DFT results

- Bi$_{2}$Se$_{2}$Te (space group Immm): r²SCAN enthalpy of formation -0.3 eV per atom [lab value: Bi2Se2Te (R-3m): formation enthalpy -128 kJ/mol]
- HfWSi (space group Pnma): r²SCAN lattice parameter a 6.911 angstrom, cell parameter along the b axis 3.499 angstrom, length of lattice vector c 8.158 angstrom
- delafossite YCuO2 (space group R-3m), Ti substituting for Y, 1 in 7: HISS (remark: doubtful) computed widest band gap in the vicinity of the Fermi level 3.649 eV [lab value: undoped YCuO2 (phase not stated): optical gap 3.5 eV]
- rock-salt InP (space group Fm-3m), Au incorporated on the In sublattice, 1 in 27: LDA (VWN) (remark: doubtful) density of states within about 0.4 eV of the Fermi energy 0.444 states/eV per atom
- MgPb$_{3}$S$_{2}$Se$_{2}$ (space group R-3m), (10-10) slab, 4.7 Å film: GGA-PBEsol electron affinity 3.3 eV
- Cu$_{9}$Al$_{2}$Ge (space group P4/mmm), In incorporated on the Ge sublattice, 1 in 4: vdW-DF2 density of states within about 0.4 eV of the Fermi energy 0.330 states/eV per atom
- Ni$_{5}$Al (space group Pmmn): SevenNet-0 (machine-learned potential) (remark: without LO-TO splitting) maximum zone-center phonon frequency (no LO-TO splitting) 324 cm⁻¹
- GeTe (space group Fmmm): mBEEF density of states within about 0.4 eV of the Fermi energy 0.281 states/eV per atom